DFT results

Crystal & Symmetry & Functional & Energy relative to the composition-weighted average of GaGeTe and GaGeS in their R$\bar{3}$m forms [meV/atom] \\
\hline
Ga4Ge4Te3S & Pm & r2SCAN+D3(BJ) & 8.355 \\